Calculated properties

DFT (r2SCAN) run on Li4RhO4 in P-1 finished: E_hull = 0.0 meV per atom, cohesive energy per atom = 4.29 eV/atom, crystallographic density Dx = 3.54 g/cm³
DFT (r2SCAN) run on IrRh6Sc in Fm-3m, no. 225 finished: optical absorption per unit volume of a small spherical particle in water between 400 and 700 nm = 11 μm²/μm³, optical absorption per unit volume of a small spherical particle in water between 700 and 1350 nm = 1.8 μm²/μm³
hybrid DFT (HSE06) run on MoO3Y in Pnma, no. 62 finished: calculated band gap = 2.86 eV
DFT (r2SCAN) run on GeRu4V3 in R-3m, no. 166 finished: bulk modulus B = 249 GPa